Calculated properties

Calculations on MoO2Cl2 adsorbed on a full inhibitor layer of pyridine (bound by pyridine → pyridine*; 2.5 per nm²) on clean (0001) facet of Ru (surface cell area 1.57 nm², p = 10 Pa) with transition-state theory on rev-vdW-DF2//r²SCAN+rVV10 (remark: not checked against measurements; the inhibitors move aside, over an unknown barrier; with estimated vibrations) yield a log10 of the equilibrium fractional coverage by the intact molecule, ignoring reactions (400 °C) of -0.4.

Calculations on H2 adsorbed on a full inhibitor layer of bis(dimethylamino)dimethylsilane (bound by SiMe2(NMe2)2 + H* → SiC4H12N* + C2H7N; 2.1 per nm²) on amorphous SiO2 with 4.1 OH per nm² (1.45 nm² cell, gas at 10 Pa) with transition-state theory on rev-vdW-DF2//r²SCAN+rVV10 (remark: r2SCAN+rVV10 missed its lab check on layers' densities and losses; one patch of a glass that a learned potential made; the slab has a lower form) yield a log10 of the equilibrium fractional coverage by the intact molecule, ignoring reactions (250 °C) of -8.5.

With transition-state theory on r²SCAN+rVV10, we obtain for bis(ethylbenzene)molybdenum adsorbed on a full inhibitor layer of aniline (bound by aniline → C6H6N* + ½ H2; 2.6 per nm²), less one molecule per cell, on clean (110) facet of Mo (surface cell area 1.54 nm², p = 10 Pa) (remark: not checked against measurements; a structure isn't fully relaxed; with estimated vibrations) a log10 of the equilibrium fractional coverage by the intact molecule, ignoring reactions (250 °C) of 0.0.

Calculations on MoF6 adsorbed on a full inhibitor layer of acetic acid (bound by AcOH + OH* → C2H3O2* + H2O; 5.4 per nm²), less one molecule per cell, on a-Al2O3 with a surface OH coverage of 7.2 per nm² (surface cell area 1.11 nm², p = 10 Pa) with transition-state theory on HSE06-D3(BJ)//r²SCAN+rVV10 (remark: not checked against measurements; one patch of a glass that a learned potential made; the reference layer relaxed to a lower form; the slab has a lower form; with estimated vibrations) yield a log10 of the equilibrium fractional coverage by the intact molecule, ignoring reactions (400 °C) of -8.3.

With transition-state theory on ωB97M-V//r²SCAN+rVV10, we obtain for tetrakis(dimethylamido)molybdenum adsorbed on β-Si3N4(0001) with 6.0 OH/nm² and 6.0 NH/nm² (surface cell area 1.50 nm², p = 10 Pa) (remark: not checked against measurements; the slab has a lower form) a log10 of the equilibrium fractional coverage by the intact molecule, ignoring reactions (250 °C) of -6.0.

With transition-state theory on rev-vdW-DF2//r²SCAN+rVV10, we obtain for Hf(NO3)4 adsorbed on a full inhibitor layer of (dimethylamino)trimethylsilane (bound by SiMe3(NMe2) → SiC5H14N* + ½ H2; 2.0 per nm²) on clean (110) facet of W (surface cell area 1.48 nm², p = 10 Pa) (remark: not checked against measurements; the adsorbed precursor is ionized, so this holds only at about one per cell; with estimated vibrations) a log10 of the equilibrium fractional coverage by the intact molecule, ignoring reactions (250 °C) of -4.5.

Calculations on bis(cyclopentadienyl)ruthenium adsorbed on TiN(111) capped by 1 ML O in the next-layer N positions, with one in three O bearing H (surface cell area 0.93 nm², p = 10 Pa) with transition-state theory on r²SCAN+rVV10 (remark: not checked against measurements) yield a log10 of the equilibrium fractional coverage by the intact molecule, ignoring reactions (250 °C) of -4.3.

Calculations on tetrakis(ethylmethylamido)hafnium adsorbed on a full inhibitor layer of butylphosphonic acid (bound by BuPO3H2 → PC4H10O3* + ½ H2; 5.4 per nm²), less one molecule per cell, on clean (111) facet of Cu (surface cell area 1.48 nm², p = 10 Pa) with transition-state theory on r²SCAN+rVV10 (remark: not checked against measurements; the reference layer relaxed to a lower form; with estimated vibrations) yield a log10 of the equilibrium fractional coverage by the intact molecule, ignoring reactions (250 °C) of -11.4.

With transition-state theory on optB88-vdW//r²SCAN+rVV10, we obtain for HfI4 adsorbed on a full inhibitor layer of trimethoxy(propyl)silane (bound by Si(nPr)(OMe)3 + H* → SiC5H13O2* + CH4O; 2.5 per nm²) on a-HfO2 with a surface OH coverage of 6.7 per nm² (surface cell area 1.19 nm², p = 10 Pa) (remark: not checked against measurements; one patch of a glass that a learned potential made; with estimated vibrations) a log10 of the equilibrium fractional coverage by the intact molecule, ignoring reactions (250 °C) of -7.8.